First-principles data

compound	space group	case	functional	total spin population on the N atoms [electrons]	total spin population on the Si atoms [electrons]
beta-Si3N4	P63/m	interstitial Si, charge +3, spin 1/2, about Cs symmetry	HSE	0.42	0.58